Calculated properties

[rev-vdW-DF2] reaction MoCp2* → Mo(cyclo[CCHCHCHCH])(Cp)* + H* on Mo(321) (remark: this method missed its lab check): activation barrier from the adsorbed reactant = 0.50 eV
[DFT-r2SCAN] cubic Al1 Zr3 (space group Pm-3m, No. 221), off-center substitutional Cl at the Al site (remark: not checked against measurements): formation energy relative to that of Cl's most stable site (extreme Zr-rich limit, where a native defect costs no energy) = 0.00 eV, formation energy relative to that of Cl's most stable site (extreme Al-rich limit, where a native defect costs no energy) = 1.07 eV, formation energy relative to that of Cl's most stable site (chemical potentials midway between their two extremes) = 0.21 eV
[PBEsol + Landauer transport] boundary in a bicrystal of WC-type MoP twinned on (41-53) (remark: the same calculation in r2SCAN missed its lab check on pure metals' clean boundaries): specific resistance = 2.19 fΩ m², mean electron reflection probability = 59.5 %, Landauer conductance per area = 0.2714 ×10¹⁵ S/m²
[r²SCAN+rVV10] SrTiO3 (perovskite, 4 f.u. cell, 1 La in place of Sr, 1 Al in place of Ti), lowest arrangement found, (110) film at 0% biaxial strain, space group P1, pseudocubic axes a ≤ b (remark: not checked against measurements; for one orientation of the dopants; its symmetry isn't settled): lattice constant a = 3.861 Å, lattice constant b = 3.861 Å, lattice constant c = 3.865 Å, volume per formula unit = 57.62 Å³, mean bond angle at the anions that join octahedra = 172.1 degrees, largest deviation of a cell angle from 90° = 0.1 degrees
[r²SCAN+rVV10] As_2O≡Ga• centre near the interface of Al2O3 on cation-terminated In0.5Ga0.5As(001), 0.5 Å into the In0.5Ga0.5As from interface 2, the lower cation-terminated (001) face of In0.5Ga0.5As against Al2O3, total charge 0, reaction: Ga-H + HF → Ga-F + H2 (remark: one path at one site in one model; not checked against measurements): energy of the initial state relative to the neutral passivated site alone and HF in the gas = -0.59 eV, energy of the transition state relative to the neutral passivated site alone and HF in the gas = -0.46 eV, energy of the final state relative to the neutral passivated site alone and HF in the gas = -1.27 eV, reaction energy from separated reactants to separated products = -1.29 eV
[DFT-PBEsol] HfO2 (space group Pca21), Ag migration by the interstitial mechanism, path: the lowest for long-range travel along one line, charge 0 (remark: a rival form or path lies close; not checked against measurements): migration volume (positive if pressure raises the barrier) = 2.4 Å³
[DFT-r2SCAN] wurtzite GaN (space group P63mc, #186), Va(N) defect, net spin 0 μB at charge +1 and 1 μB at charge 0 (remark: one charge would lose its carrier to a band; such values missed their lab check): relaxation energy (charge +1, from the geometry of charge 0) = 0.73 eV, Huang Rhys factor (charge +1, from the geometry of charge 0) = 26, effective phonon energy (charge +1, along the +1/0 configuration coordinate) = 24 meV, effective phonon energy (charge 0, along the +1/0 configuration coordinate) = 24 meV, emission width at 0 K (hole capture at charge 0) = 0.39 eV
[DFT-PBEsol] osmium boride Os2B3 (space group P63/mmc, #194), r2SCAN structure: ballistic conductance per area (across the (0001) plane) = 0.268 ×10¹⁵ S/m², ballistic conductance per area (across the (10-10) plane) = 0.519 ×10¹⁵ S/m², ballistic conductance per area (across the (11-20) plane) = 0.552 ×10¹⁵ S/m², ballistic conductance per area (across the (10-11) plane) = 0.517 ×10¹⁵ S/m²